First-principles data

According to r2SCAN+D4, an isolated sheet of Bi<sub>2</sub>Te<sub>3</sub> (R-3m) (1L nanosheet) (remark: doubtful: it includes the strain energy of another functional's geometry) has a formation energy of -0.22 eV/atom.
According to DFT (r2SCAN), the (11-20) surface of TiMoN (P3m1) (7.5 Å film) has a density of states within about 0.2 eV of the Fermi level of 0.577 states/eV per atom.
According to EAM (force field), CoAgCu (P3m1) (remark: not the ground state) has a volume of 13.7 Å³/atom.
At the PET-MAD-S 1.6 (machine-learned potential) level, Al<sub>3</sub>In<sub>2</sub>P<sub>3</sub>Sb<sub>2</sub> (Cm) shows a bulk modulus of 61 GPa.
At the DFT (PBEsol) level, an isolated sheet of Zn<sub>3</sub>SiGe<sub>2</sub>S<sub>9</sub> (remark: doubtful: the cell and its end members may not have kept one structure) shows an energy of mixing from ZnSiS3 and ZnGeS3 as such sheets of -13.98 meV/atom.
At the MACE-MPA-0+D3(BJ) (machine-learned potential) level, ZrSnS<sub>2</sub>Se<sub>2</sub> (Pm) shows a volume of 24.0 Å³/atom.
According to DFT (LDA), CSi<sub>3</sub> (R-3m) (remark: doubtful) has a density of states within about 0.4 eV of the Fermi level of 0.177 states/eV per atom.
At the r2SCAN+rVV10 level, a neutral S vacancy (site 1 of 4) in GeSb2S4 (R3m) (28-atom cell, from the pure elements) (remark: doubtful: it includes the strain energy of another functional's geometry) shows a formation energy of 1.79 eV.
According to DFT (PBEsol), neutral antisite phosphorus on the arsenic sublattice in In<sub>2</sub>PAs (P-4m2) (32-atom simulation cell) has a mean outward shift of the defect site's first shell of neighbours of -0.064 Å and a largest shift of a host atom of 0.064 Å.
According to LAK, the Al<sub>2</sub>NP(11-20) surface (P3m1) (d<sub>slab</sub> = 3.5 Å) has an electron affinity of 2.81 eV.
At the DFT (PBE) level, Ag6AlSb (Pmm2) shows a calculated band gap of 0.00 eV.
According to DFT (r2SCAN), a tin-for-antimony substitution (site 2 of 3) in a sheet of ScSb<sub>3</sub>Se<sub>2</sub>Te<sub>4</sub> (1/6 substitution) has a calculated widest gap near the Fermi level of 0.790 eV and a calculated gap between filled and empty levels of 0.000 eV.
At the DFT (r2SCAN) level, the (110) surface of AlCu (P4/mmm) (11.8 Å film) (remark: doubtful: it includes the strain energy of another functional's geometry) shows a surface energy of 1.21 J/m2.
At the PBE0@PBE level, GeSi5 (Pm) shows a calculated band gap of 1.63 eV.
According to PET-OMat-S (machine-learned potential), a neutral S vacancy in NbS (P-3m1) (36-atom cell, Nb-rich) has a formation energy of 0.82 eV.
According to DFT (PBE), MnTaO4 (C2/m) has a mean distance from Mn to its 6 nearest neighbours of 2.045 Å.
According to DFT (PBE), As substituting for Se in a sheet of Mo2S2SeTe (16.7% As) has a calculated widest gap near the Fermi level of 1.116 eV and a calculated gap between filled and empty levels of 0.000 eV.
At the DFT (PBEsol) level, the (010) surface of MgLa2TiO6 (P21/c) (5.6 Å film) shows an electron affinity of 1.93 eV.
According to DFT (PBEsol), a germanium-for-phosphorus substitution (site 1 of 6) in TaNbP<sub>2</sub> (Cm) (8.33% Ge doping) has a density of states within about 0.4 eV of the Fermi level of 0.268 states/eV per atom.
At the DFT (r2SCAN) level, a sheet of PdNb2Se6 shows a calculated band gap of 0.00 eV.
At the DFT (LDA) level, the W<sub>5</sub>Mo(010) surface (Cmmm) (d<sub>slab</sub> = 9.0 Å) shows a density of states within about 0.2 eV of the Fermi level of 0.733 states/eV per atom.
At the DFT (LDA) level, a sheet of ZrTiSe4 (remark: doubtful: it includes the strain energy of another functional's geometry) shows a formation energy of -1.15 eV/atom.
At the DFT (PBE) level, the B1 PbSe(001) surface (d<sub>slab</sub> = 15.4 Å) (remark: doubtful: it includes the strain energy of another functional's geometry) shows a surface energy of 0.18 J/m2.
According to DFT (LDA), Al substituting for Sn (12-fold site) in Ca3Rh4Sn13 (Pm-3n) (1 in 26) has a substitution energy of 0.37 eV.